Calculated properties

Within r²SCAN, Al1 Mn1 Pd2 in P4/mmm is found to have an imaginary part of the dielectric constant due to interband transitions at 0.5 eV of 50, an imaginary part of the dielectric constant due to interband transitions at 0.75 eV of 40, an imaginary part of the dielectric constant due to interband transitions at 1 eV of 25, an imaginary part of the dielectric constant due to interband transitions at 1.25 eV of 16, an imaginary part of the dielectric constant due to interband transitions at 1.5 eV of 12 and an imaginary part of the dielectric constant due to interband transitions at 2 eV of 12.